Simulation summary

MgO (Fm-3m), (110) surface, 9.0 Å film by PBEsol+D3(BJ) → electron affinity 2.72 eV [measured: MgO (Fm-3m): electron affinity = 1 eV]
neighborite (NaMgF₃), (100) facet, 11.0 Å film by GGA-PBE → electron affinity 1.87 eV
wurtzite AlAs, (101̄0) facet, 13.9 Å film by HSE06@PBE → electron affinity 3.59 eV [measured: AlAs (F-43m): electron affinity = 3.5 eV (approximate value)]
InGaAlP₃ (Imm2, #44), (010) facet, 6.0 Å film by optB88-vdW → electron affinity 4.89 eV